{"compound": "CaAl2HfO6", "space_group": "No. 155", "method": "PBE", "harmonic mean of the directional hole effective masses [m₀]": 0.925}
{"compound": "ordered Hf0.5Zr0.5Cl4", "space_group": "No. 3", "system": "ε_biax = -0.75% in the (001) plane", "method": "r2SCAN+D3(BJ)", "remark": "doubtful", "harmonic mean of the directional hole effective masses [m₀]": 1.894}
{"compound": "Ba2ZrPbO6", "space_group": "No. 123", "method": "PBE", "remark": "doubtful", "harmonic mean of the directional hole effective masses [m₀]": 1.565}
{"compound": "Ga2AlN3", "space_group": "No. 186", "method": "PBE+D4", "harmonic mean of the directional hole effective masses [m₀]": 0.575}
{"compound": "Sr2OCl2", "space_group": "No. 65", "system": "in the Ba2OCl2 lattice", "method": "r2SCAN", "remark": "doubtful", "harmonic mean of the directional hole effective masses [m₀]": 2.764}
{"compound": "InGaAl4P6", "space_group": "No. 21", "system": "under uniaxial strain of -1.5% in the [010] direction", "method": "WC", "harmonic mean of the directional hole effective masses [m₀]": 0.301}
{"compound": "Al2SbAs", "space_group": "R3m", "method": "PBEsol", "harmonic mean of the directional hole effective masses [m₀]": 0.194}
{"compound": "TaSbO5", "space_group": "I4mm", "system": "at 20 GPa", "method": "LAK", "remark": "doubtful", "harmonic mean of the directional hole effective masses [m₀]": 1.473}
{"compound": "alpha-Ga2O3", "space_group": "R-3c", "system": "-1% uniaxial strain along [0001]", "method": "AM05", "harmonic mean of the directional hole effective masses [m₀]": 1.410}
{"compound": "Na3TaNb2O9", "space_group": "No. 65", "method": "LDA", "remark": "doubtful", "harmonic mean of the directional hole effective masses [m₀]": 1.567}
{"compound": "MgZn5O6", "space_group": "No. 8", "system": "under uniaxial strain of -1.2% in the [100] direction", "method": "PBE+D3", "harmonic mean of the directional hole effective masses [m₀]": 0.609}
{"compound": "ordered In0.75Al0.25N", "space_group": "No. 156", "method": "LDA", "remark": "doubtful: the gap is so narrow that the bands may be inverted", "harmonic mean of the directional hole effective masses [m₀]": 0.141}
{"compound": "Ba3HfTi2O9", "space_group": "No. 25", "system": "ε_biax = -0.8% in the (001) plane", "method": "PBE", "remark": "doubtful", "harmonic mean of the directional hole effective masses [m₀]": 1.341}
{"compound": "Ge2Sc2Te5", "space_group": "No. 164", "method": "rev-vdW-DF2", "harmonic mean of the directional hole effective masses [m₀]": 0.615}
{"compound": "ZnSiO3", "space_group": "Ibam", "method": "LDA", "harmonic mean of the directional hole effective masses [m₀]": 1.628}
{"compound": "KBiO2", "space_group": "No. 99", "method": "PBE+D3(BJ)", "remark": "doubtful", "harmonic mean of the directional hole effective masses [m₀]": 1.369}
{"compound": "ilmenite NaSbO3", "space_group": "R-3", "method": "PBEsol", "remark": "doubtful", "harmonic mean of the directional hole effective masses [m₀]": 4.427}
{"compound": "BaSrTi2O6 (BST50)", "space_group": "No. 123", "system": "ε_biax = +1.5% in the (001) plane", "method": "PBE", "remark": "doubtful", "harmonic mean of the directional hole effective masses [m₀]": 1.149}
{"compound": "zinc blende Si0.5Ge0.5", "method": "PBEsol", "harmonic mean of the directional hole effective masses [m₀]": 0.144}
{"compound": "ordered Sn0.5Si0.5O2", "space_group": "No. 7", "system": "ε_biax = +1% in the (001) plane", "method": "LDA", "remark": "doubtful", "harmonic mean of the directional hole effective masses [m₀]": 4.551}
{"compound": "PbGeSi2O8", "space_group": "No. 5", "method": "PBEsol", "remark": "doubtful", "harmonic mean of the directional hole effective masses [m₀]": 4.410}
{"compound": "ordered PbS0.5Se0.5", "system": "free-standing 2D crystal, biaxially strained in plane by +0.5%", "method": "vdW-DF-cx", "remark": "doubtful", "harmonic mean of the directional hole effective masses [m₀]": 0.181}
{"compound": "cubic BaTiO3", "space_group": "Pm-3m", "system": "+0.75% biaxial strain in the (001) plane", "method": "r2SCAN", "remark": "doubtful", "harmonic mean of the directional hole effective masses [m₀]": 1.137}
{"compound": "ZnWO4 (zinc tungstate)", "space_group": "No. 13", "system": "under uniaxial strain of +2% in the [010] direction", "method": "PBE", "remark": "doubtful", "harmonic mean of the directional hole effective masses [m₀]": 1.136}